First-principles data

We ran DFT (PBEsol) on MgCd3Te3S in Cm and found that its volume is 31.2 Å3/atom.